With DFT-HSE06, we obtain for N on O's site next to N on O's site in wurtzite ZnO (P63mc) (charge +1, spin 1/2, about C1 symmetry, nucleus: O with 4 Zn at 1.92 to 1.98 Å, 3.82 Å from the atom with the most spin) (remark: this charge is never the stable one) a ¹⁷O A-tensor eigenvalue of smallest magnitude of -12.6 MHz, an intermediate-magnitude principal value of the ¹⁷O hyperfine tensor of -12.6 MHz, an oxygen-17 hyperfine interaction tensor eigenvalue farthest from zero of -20.6 MHz and a core-polarisation term of the isotropic ¹⁷O HFCC of 1.91 MHz.